DFT results

- hexagonal La₂O₃ in P3̄m1, defect pair of a substitutional calcium impurity at the lanthanum site and a lanthanum vacancy (Ca(La)–V(La)), in the energetically most favorable arrangement on its migration route: PBEsol (remark: the pair may not be bound; a rival form or path lies close; not checked against measurements) lowest diagonal component of the elastic dipole tensor in its principal axes, for charge state -4 and a Fermi level at the valence band edge (positive if it swells the crystal) 4.9 eV, intermediate principal value of the force dipole tensor (elastic dipole, positive for dilation of the crystal) in the -4 charge state, EF at the valence band top 7.9 eV, largest eigenvalue of the defect force-dipole tensor at charge -4, with the Fermi level at the valence band edge (positive when the defect expands the lattice) 8.3 eV
- GaN, defect pair of a substitutional oxygen impurity at the nitrogen site and a substitutional scandium impurity at the gallium site (O(N)–Sc(Ga)), energetically preferred configuration in each charge state: HSE06 (remark: not checked against measurements) lowest diagonal component of the elastic dipole tensor in its principal axes, for charge state +1 and a Fermi level at the valence band edge (positive if it swells the crystal) 2.9 eV, intermediate principal value of the force dipole tensor (elastic dipole, positive for dilation of the crystal) in the +1 charge state, EF at the valence band top 8.5 eV, largest eigenvalue of the defect force-dipole tensor at charge +1, with the Fermi level at the valence band edge (positive when the defect expands the lattice) 10.2 eV